When Ag2SiSe3 (Cc, #9) is calculated with HSE06, the E_f is -0.38 eV atom⁻¹. We ran r2SCAN on TaNbS5 (P4/nmm, #129) (remark: doubtful: it relaxed to a cell whose proportions differ from the given one's by over 8%) and found that its E_f is -0.81 eV atom⁻¹. When Nb4CrCuB4 (P4/m, #83) is calculated with OFR2, the E_f is -0.62 eV atom⁻¹. We ran RPA@r²SCAN on InGeP (P63mc, #186) and found that its E_f is 0.08 eV atom⁻¹.